Calculations on orthorhombic CaIrIn4 (Pmma, #51) (r2SCAN structure, axes b < c < a) with r²SCAN + Boltzmann transport with a constant mean free path (remark: this method missed its lab check) yield an apparent carrier concentration from the magnitude of the mean Hall coefficient at 295 K of 0.937 ×10²² cm⁻³ and a ratio of Hall mobility to mean free path (in nm) at 295 K of 2.22 cm²/(V s).
With r²SCAN + spin-orbit coupling + Boltzmann transport with a constant mean free path, we obtain for orthorhombic NbNiSi (Pnma, #62) (r2SCAN structure, axes b < a < c) (remark: the same calculation in r2SCAN missed its lab check) an apparent carrier concentration from the magnitude of the mean Hall coefficient at 295 K of 3.94 ×10²² cm⁻³ and a ratio of Hall mobility to mean free path (in nm) at 295 K of 0.873 cm²/(V s).
Calculations on inverse perovskite La3InN (r2SCAN structure) with r²SCAN + spin-orbit coupling + Boltzmann transport with a constant mean free path (remark: the same calculation in r2SCAN missed its lab check; without dispersion, so weakly bound layers or chains may lie too far apart) yield an apparent carrier concentration from the magnitude of the mean Hall coefficient at 295 K of 2.18 ×10²² cm⁻³ and a ratio of Hall mobility to mean free path (in nm) at 295 K of 1.15 cm²/(V s).
With HSE06 + Boltzmann transport with a constant mean free path, we obtain for Ca6Ag16N (Im-3m) (r2SCAN structure) (remark: the same calculation in r2SCAN missed its lab check; the mean Hall coefficient's sign depends on the scattering that is assumed) an apparent carrier concentration from the magnitude of the mean Hall coefficient at 295 K of 0.455 ×10²² cm⁻³ and a ratio of Hall mobility to mean free path (in nm) at 295 K of 5.40 cm²/(V s).
Calculations on B19 MoRh (Pmma, #51) (r2SCAN structure, axes b < a < c) with HSE06 + Boltzmann transport with a constant mean free path (remark: the same calculation in r2SCAN missed its lab check; the lattice has imaginary phonons at 295 K in one or more functionals) yield an apparent carrier concentration from the magnitude of the mean Hall coefficient at 295 K of 4.57 ×10²² cm⁻³ and a ratio of Hall mobility to mean free path (in nm) at 295 K of 2.14 cm²/(V s).
Calculations on orthorhombic Ta3B4 (Immm, #71) (r2SCAN structure, axes a < b < c) with r²SCAN + Boltzmann transport with a constant mean free path (remark: this method missed its lab check) yield an apparent carrier concentration from the magnitude of the mean Hall coefficient at 295 K of 4.94 ×10²² cm⁻³ and a ratio of Hall mobility to mean free path (in nm) at 295 K of 1.19 cm²/(V s).
Calculations on Hf3Ni2Si3 (Cmcm) (r2SCAN structure, axes a < b < c) with LAK + Boltzmann transport with a constant mean free path (remark: the same calculation in r2SCAN missed its lab check) yield an apparent carrier concentration from the magnitude of the mean Hall coefficient at 295 K of 2.48 ×10²² cm⁻³ and a ratio of Hall mobility to mean free path (in nm) at 295 K of 1.37 cm²/(V s).
With LAK + Boltzmann transport with a constant mean free path, we obtain for orthorhombic Sc6Pb5 (Ibam, #72) (r2SCAN structure, axes c < a < b) (remark: the same calculation in r2SCAN missed its lab check) an apparent carrier concentration from the magnitude of the mean Hall coefficient at 295 K of 0.818 ×10²² cm⁻³ and a ratio of Hall mobility to mean free path (in nm) at 295 K of 1.81 cm²/(V s).
With PBEsol + Boltzmann transport with a constant mean free path, we obtain for orthorhombic Mg2Pb (Pnma, #62) (r2SCAN structure, axes b < a < c) (remark: the same calculation in r2SCAN missed its lab check) an apparent carrier concentration from the magnitude of the mean Hall coefficient at 295 K of 1.34 ×10²² cm⁻³ and a ratio of Hall mobility to mean free path (in nm) at 295 K of 1.99 cm²/(V s).
Calculations on tetragonal HfSb2 (P4/nmm, #129) (r2SCAN structure) with r²SCAN + Boltzmann transport with a constant mean free path (remark: this method missed its lab check; may not be converged; so anisotropic that a polycrystal's value can lie far from the mean) yield an apparent carrier concentration from the magnitude of the mean Hall coefficient at 295 K of 1.84 ×10²² cm⁻³ and a ratio of Hall mobility to mean free path (in nm) at 295 K of 1.79 cm²/(V s).
With HSE06 + Boltzmann transport with a constant mean free path, we obtain for tetragonal HfCo2Si2 (I4/mmm, #139) (r2SCAN structure) (remark: the same calculation in r2SCAN missed its lab check) an apparent carrier concentration from the magnitude of the mean Hall coefficient at 295 K of 30.3 ×10²² cm⁻³ and a ratio of Hall mobility to mean free path (in nm) at 295 K of 0.151 cm²/(V s).
Calculations on AgMo6S8 Chevrel phase (r2SCAN structure) with LAK + Boltzmann transport with a constant mean free path (remark: the same calculation in r2SCAN missed its lab check) yield an apparent carrier concentration from the magnitude of the mean Hall coefficient at 295 K of 13.6 ×10²² cm⁻³ and a ratio of Hall mobility to mean free path (in nm) at 295 K of 0.135 cm²/(V s).
With r²SCAN + Boltzmann transport with a constant mean free path, we obtain for hexagonal Y5Ge3 (P6_3/mcm, #193) (r2SCAN structure) (remark: this method missed its lab check) an apparent carrier concentration from the magnitude of the mean Hall coefficient at 295 K of 0.377 ×10²² cm⁻³ and a ratio of Hall mobility to mean free path (in nm) at 295 K of 3.85 cm²/(V s).
Calculations on cubic Ca3Ag8 (Im-3m, #229) (r2SCAN structure) with r²SCAN + spin-orbit coupling + Boltzmann transport with a constant mean free path (remark: the same calculation in r2SCAN missed its lab check) yield an apparent carrier concentration from the magnitude of the mean Hall coefficient at 295 K of 1.59 ×10²² cm⁻³ and a ratio of Hall mobility to mean free path (in nm) at 295 K of 1.89 cm²/(V s).
Calculations on hexagonal Zr5AlSn3 (P6_3/mcm, #193) (r2SCAN structure) with r²SCAN + Boltzmann transport with a constant mean free path (remark: this method missed its lab check; the bands' parts of the mean Hall coefficient nearly cancel, so unequal scattering could change even its sign; so anisotropic that a polycrystal's value can lie far from the mean) yield an apparent carrier concentration from the magnitude of the mean Hall coefficient at 295 K of 7.76 ×10²² cm⁻³ and a ratio of Hall mobility to mean free path (in nm) at 295 K of 0.367 cm²/(V s).
Calculations on hexagonal CsK2 (P6_3/mmc, #194) (r2SCAN structure) with r²SCAN + Boltzmann transport with a constant mean free path (remark: this method missed its lab check; the bands' parts of the mean Hall coefficient nearly cancel, so unequal scattering could change even its sign) yield an apparent carrier concentration from the magnitude of the mean Hall coefficient at 295 K of 1.30 ×10²² cm⁻³ and a ratio of Hall mobility to mean free path (in nm) at 295 K of 1.31 cm²/(V s).
With r²SCAN + Boltzmann transport with a constant mean free path, we obtain for D019 Mg0.25Cd0.75 (r2SCAN structure) (remark: this method missed its lab check; the bands' parts of the mean Hall coefficient nearly cancel, so unequal scattering could change even its sign) an apparent carrier concentration from the magnitude of the mean Hall coefficient at 295 K of 4.71 ×10²² cm⁻³ and a ratio of Hall mobility to mean free path (in nm) at 295 K of 1.04 cm²/(V s).
Calculations on rhombohedral Ta2Be17 (R-3m, #166) (r2SCAN structure) with r²SCAN + Boltzmann transport with a constant mean free path (remark: this method missed its lab check) yield an apparent carrier concentration from the magnitude of the mean Hall coefficient at 295 K of 2.16 ×10²² cm⁻³ and a ratio of Hall mobility to mean free path (in nm) at 295 K of 1.87 cm²/(V s).
Calculations on monoclinic Ni3Te2 (P2_1/m, #11) (r2SCAN structure, axes b < a < c) with r²SCAN + spin-orbit coupling + Boltzmann transport with a constant mean free path (remark: the same calculation in r2SCAN missed its lab check) yield an apparent carrier concentration from the magnitude of the mean Hall coefficient at 295 K of 5.59 ×10²² cm⁻³ and a ratio of Hall mobility to mean free path (in nm) at 295 K of 0.676 cm²/(V s).
Calculations on tetragonal LuCuSb2 (P4/nmm, #129) (r2SCAN structure) with r²SCAN + spin-orbit coupling + Boltzmann transport with a constant mean free path (remark: the same calculation in r2SCAN missed its lab check; the mean Hall coefficient's sign depends on the scattering that is assumed; so anisotropic that a polycrystal's value can lie far from the mean) yield an apparent carrier concentration from the magnitude of the mean Hall coefficient at 295 K of 2.92 ×10²² cm⁻³ and a ratio of Hall mobility to mean free path (in nm) at 295 K of 1.08 cm²/(V s).
With HSE06 + Boltzmann transport with a constant mean free path, we obtain for orthorhombic Pd3Te2 (Cmcm, #63) (r2SCAN structure, axes a < c < b) (remark: the same calculation in r2SCAN missed its lab check; so anisotropic that a polycrystal's value can lie far from the mean) an apparent carrier concentration from the magnitude of the mean Hall coefficient at 295 K of 4.17 ×10²² cm⁻³ and a ratio of Hall mobility to mean free path (in nm) at 295 K of 1.13 cm²/(V s).
Calculations on cubic Mo3Pt2N (P4_132, #213) (r2SCAN structure) with r²SCAN + Boltzmann transport with a constant mean free path (remark: this method missed its lab check; the bands' parts of the mean Hall coefficient nearly cancel, so unequal scattering could change even its sign) yield an apparent carrier concentration from the magnitude of the mean Hall coefficient at 295 K of 2.30 ×10²² cm⁻³ and a ratio of Hall mobility to mean free path (in nm) at 295 K of 0.388 cm²/(V s).
With r²SCAN + spin-orbit coupling + Boltzmann transport with a constant mean free path, we obtain for half-Heusler MgNiBi (r2SCAN structure) (remark: the same calculation in r2SCAN missed its lab check) an apparent carrier concentration from the magnitude of the mean Hall coefficient at 295 K of 2.54 ×10²² cm⁻³ and a ratio of Hall mobility to mean free path (in nm) at 295 K of 1.93 cm²/(V s).
Calculations on HfI3 (P63/mcm) (r2SCAN structure) with r²SCAN + Boltzmann transport with a constant mean free path (remark: this method missed its lab check; without dispersion, so weakly bound layers or chains may lie too far apart; so anisotropic that a polycrystal's value can lie far from the mean) yield an apparent carrier concentration from the magnitude of the mean Hall coefficient at 295 K of 0.0635 ×10²² cm⁻³.
Calculations on tetragonal YSi2 (r2SCAN structure) with PBEsol + Boltzmann transport with a constant mean free path (remark: the same calculation in r2SCAN missed its lab check) yield an apparent carrier concentration from the magnitude of the mean Hall coefficient at 295 K of 2.10 ×10²² cm⁻³ and a ratio of Hall mobility to mean free path (in nm) at 295 K of 2.44 cm²/(V s).
Calculations on ZrNiAl-type YPdAl (r2SCAN structure) with LAK + Boltzmann transport with a constant mean free path (remark: the same calculation in r2SCAN missed its lab check; may not be converged; so anisotropic that a polycrystal's value can lie far from the mean) yield an apparent carrier concentration from the magnitude of the mean Hall coefficient at 295 K of 19.8 ×10²² cm⁻³ and a ratio of Hall mobility to mean free path (in nm) at 295 K of 0.243 cm²/(V s).
Calculations on cubic Li2PdSb (F-43m, #216) (r2SCAN structure) with r²SCAN + Boltzmann transport with a constant mean free path (remark: this method missed its lab check) yield an apparent carrier concentration from the magnitude of the mean Hall coefficient at 295 K of 2.45 ×10²² cm⁻³ and a ratio of Hall mobility to mean free path (in nm) at 295 K of 2.17 cm²/(V s).
With PBEsol + Boltzmann transport with a constant mean free path, we obtain for Na2Li5Sn4 (R-3m) (r2SCAN structure) (remark: the same calculation in r2SCAN missed its lab check; so anisotropic that a polycrystal's value can lie far from the mean) an apparent carrier concentration from the magnitude of the mean Hall coefficient at 295 K of 7.69 ×10²² cm⁻³ and a ratio of Hall mobility to mean free path (in nm) at 295 K of 0.221 cm²/(V s).
Calculations on Ta3Ru5B2 (P4/mbm) (r2SCAN structure) with LAK + Boltzmann transport with a constant mean free path (remark: the same calculation in r2SCAN missed its lab check; so anisotropic that a polycrystal's value can lie far from the mean) yield an apparent carrier concentration from the magnitude of the mean Hall coefficient at 295 K of 0.256 ×10²² cm⁻³.
With PBEsol + Boltzmann transport with a constant mean free path, we obtain for B2 TiOs (Pm-3m, #221) (r2SCAN structure) (remark: the same calculation in r2SCAN missed its lab check) an apparent carrier concentration from the magnitude of the mean Hall coefficient at 295 K of 2.17 ×10²² cm⁻³ and a ratio of Hall mobility to mean free path (in nm) at 295 K of 1.51 cm²/(V s).
Calculations on orthorhombic CsHg2 (Imma, #74) (r2SCAN structure, axes a < b < c) with r²SCAN + Boltzmann transport with a constant mean free path (remark: this method missed its lab check; the bands' parts of the mean Hall coefficient nearly cancel, so unequal scattering could change even its sign) yield an apparent carrier concentration from the magnitude of the mean Hall coefficient at 295 K of 5.33 ×10²² cm⁻³ and a ratio of Hall mobility to mean free path (in nm) at 295 K of 0.400 cm²/(V s).
With r²SCAN + Boltzmann transport with a constant mean free path, we obtain for bcc K (r2SCAN structure) (remark: this method missed its lab check) an apparent carrier concentration from the magnitude of the mean Hall coefficient at 295 K of 1.31 ×10²² cm⁻³ and a ratio of Hall mobility to mean free path (in nm) at 295 K of 2.09 cm²/(V s).